Calculated properties

## InCo₃O₆ [R3]
PET-OMat-S (machine-learned potential) results
Hill-averaged shear modulus GH: 98.06 GPa
modulus of elasticity (Hill average): 251.0 GPa
stiffness matrix element C11: 328.1 GPa
stiffness matrix element C12: 136.9 GPa
stiffness matrix element C13: 131.4 GPa
stiffness matrix element C33: 265.5 GPa